DFT results

formula; space group; case; theory; calculated energy band gap [eV]
Al6Cu (100) surface; C2/m; d_slab = 16.8 Å; GGA-PBE; 0.00
Bi2Sb4Se6Te3; C2/m; -; r2SCAN+D4; 0.41